Simulation summary

## rhombohedral K₆Na₂MnW₆O₂₄·12H₂O (R3̄m)
r2SCAN+U shifted to the HSE06 gap results
long-wavelength index of refraction: 1.73
high-frequency dielectric constant ε∞: 2.99
589 nm refractive index: 1.76
long-wavelength refractive-index anisotropy: 0.002
birefringence at 589 nm: 0.009
Vd: 29

## orthorhombic Am₂K₂O₁₀Ti₃ (Fmm2)
r2SCAN shifted to the HSE06 gap results
long-wavelength index of refraction: 2.13
high-frequency dielectric constant ε∞: 4.53
589 nm refractive index: 2.24
long-wavelength refractive-index anisotropy: 0.091
birefringence at 589 nm: 0.110
Vd: 7.8

## CuC3N3H4Cl (P-1)
r2SCAN+rVV10 shifted to the HSE06 gap results
long-wavelength index of refraction: 1.80
high-frequency dielectric constant ε∞: 3.25
589 nm refractive index: 1.85
long-wavelength refractive-index anisotropy: 0.283
birefringence at 589 nm: 0.319
Vd: 25

## orthorhombic calcium diazide (Fddd)
r2SCAN shifted to the HSE06 gap results
long-wavelength index of refraction: 1.93
high-frequency dielectric constant ε∞: 3.71
589 nm refractive index: 1.98
long-wavelength refractive-index anisotropy: 0.673
birefringence at 589 nm: 0.740
Vd: 24

## monoclinic Fe₅NiO₈ (C2/m)
r2SCAN+U shifted to the HSE06 gap results
long-wavelength index of refraction: 2.39
high-frequency dielectric constant ε∞: 5.71
589 nm refractive index: 2.46
long-wavelength refractive-index anisotropy: 0.128
birefringence at 589 nm: 0.251
direct absorption onset at α = 1 μm⁻¹: 1.35 eV

## tetragonal AsF₂OSbSr₂Ti₂ (I4mm)
r2SCAN shifted to the HSE06 gap results
long-wavelength index of refraction: 4.57
high-frequency dielectric constant ε∞: 20.9
589 nm refractive index: 2.61
long-wavelength refractive-index anisotropy: 2.492
birefringence at 589 nm: 0.717
direct absorption onset at α = 1 μm⁻¹: 0.51 eV

## triclinic Ba₃Mo₂O₁₈P₄ (P1̄)
r2SCAN+U shifted to the HSE06 gap results
long-wavelength index of refraction: 1.81
high-frequency dielectric constant ε∞: 3.28
589 nm refractive index: 1.85
long-wavelength refractive-index anisotropy: 0.117
birefringence at 589 nm: 0.129
Vd: 26

## monoclinic ClGeLuO₃ (C2/m)
r2SCAN shifted to the HSE06 gap results
long-wavelength index of refraction: 1.90
high-frequency dielectric constant ε∞: 3.60
589 nm refractive index: 1.92
long-wavelength refractive-index anisotropy: 0.025
birefringence at 589 nm: 0.027
Vd: 52

## Na2TlSn2Cl7 (Imm2)
r2SCAN+rVV10 shifted to the HSE06 gap results
long-wavelength index of refraction: 2.03
high-frequency dielectric constant ε∞: 4.12
589 nm refractive index: 2.20
long-wavelength refractive-index anisotropy: 0.133
birefringence at 589 nm: 0.281
direct absorption onset at α = 1 μm⁻¹: 2.48 eV

## ZnBeSi2N4 (I-4)
r2SCAN shifted to the HSE06 gap results
long-wavelength index of refraction: 2.09
high-frequency dielectric constant ε∞: 4.37
589 nm refractive index: 2.13
long-wavelength refractive-index anisotropy: 0.002
birefringence at 589 nm: 0.001
Vd: 46

## triclinic CuFrO₈S₂ (P1̄)
r2SCAN shifted to the HSE06 gap results
long-wavelength index of refraction: 2.04
high-frequency dielectric constant ε∞: 4.17
589 nm refractive index: 2.64
long-wavelength refractive-index anisotropy: 0.644
birefringence at 589 nm: 1.540
direct absorption onset at α = 1 μm⁻¹: 2.24 eV

## monoclinic AgBr₄CsMn (P2₁/m)
r2SCAN+U+rVV10 shifted to the HSE06 gap results
long-wavelength index of refraction: 1.85
high-frequency dielectric constant ε∞: 3.42
589 nm refractive index: 1.89
long-wavelength refractive-index anisotropy: 0.036
birefringence at 589 nm: 0.037
Vd: 28